DFT results

Compound  System  Functional  Remark  Result
an isolated pair of neutral Pd and Cs atoms  lowest electronic state found, classical scattering by the repulsive part of the potential, by centre-of-mass energy  scalar-relativistic PBE0  not checked against measurements  σMT(E = 100 eV) 5.31 Å²; σMT(E = 300 eV) 3.54 Å²; σMT(E = 1000 eV) 2.03 Å²; σMT(E = 3000 eV) 1.10 Å²
(111) surface of iridium with 25% of its fcc hollows occupied by oxygen in a 2×2 superstructure  surface Ir atom (bonded to 9 Ir, and to S of the adsorbate; 1.1 Å below the adsorbate-free surface's top heavy atom) beside intact adsorbed EtSH, adsorption density 0.98 nm⁻²  r²SCAN+rVV10  -  shortest Ir–Ir bond length 2.72 Å; longest Ir–Ir bond 2.78 Å; interatomic distance of the Ir-S bond (substrate to adsorbate) 2.32 Å
As substituting for Si at the coincidence interface of C54 TiSi2(001) with Si-terminated 3C-SiC(111)  1 solute atom/0.59 nm², supercell matching 3:7 surface cells, rotation θ = 10.7°, ε(SiC) = 1.6%, 1%, with a < b < c  r2SCAN meta-GGA  not checked against measurements; an idealized interface, with no sites tried inside the SiC  ΔEFS of a substitutional solute, bulk TiSi₂ site to TiSi₂ fracture surface (negative if bound) -0.88 eV
beta-Si₃N₄  point defect Hᵢ, charge 0, spin 1/2, about C3h symmetry, nucleus: Si with 4 N at 1.73 to 1.74 Å, 2.68 Å from the atom with the most spin, mean of 3 alike  HSE06 hybrid DFT  this charge is never the stable one  N↑ − N↓ in the atom's Voronoi cell -0.001 electrons; Np↑ − Np↓ in the atom's PAW sphere -0.001 electrons; d-projected spin magnetization within the atom's PAW sphere -0.001 electrons